compound, symmetry, method, remark, ω_max(Γ) [cm-1]
Sc5IrNi4, P4/mmm, MACE-MPA-0 (machine-learned potential), without LO-TO splitting, 255
ZrIrCu, Cmcm, MACE-MPA-0 (machine-learned potential), without LO-TO splitting, 215
BaCuTeO6, P312, GGA-PBEsol, without LO-TO splitting, 663
ordered Cd0.8Hg0.2Te, I-4m2, Stillinger-Weber (force field), without LO-TO splitting, 202
Mg2Rh3In, Cmmm, GGA-PBEsol, without LO-TO splitting, 311
Mg2Pb3S4Se, R-3m, GGA-PBEsol, without LO-TO splitting, 310
CsKS, P4/nmm, GGA-PBEsol, without LO-TO splitting, 187
Au2Sn3, R-3c, GGA-PBEsol, without LO-TO splitting, 173
MgRuIn2, Cmcm, SevenNet-0 (machine-learned potential), without LO-TO splitting, 191
Mn3PtS8, R-3m, rVV10, without LO-TO splitting, 333
TaNb2As, I-4, GGA-PBEsol, without LO-TO splitting, 290
SrAuCuGe2, I-4m2, GGA-PBEsol, without LO-TO splitting, 216
CoSeBr, C2/m, rVV10, without LO-TO splitting, 278
Li2PdBr6, P-31m, vdW-DF2, without LO-TO splitting, 256
Ca2GaGeAs, P2_1/m, PET-OMAD-S (machine-learned potential), without LO-TO splitting, 284
Pd2SnP, Pnma, PET-MAD-S 1.6 (machine-learned potential), without LO-TO splitting, 318
La2YIn3Te6, C2/m, GGA-PBEsol, without LO-TO splitting, 156
Ba3In2O4S2, I4/mmm, GGA-PBEsol, without LO-TO splitting, 444
Ag6Al, I4/mmm, GGA-PBEsol, without LO-TO splitting, 253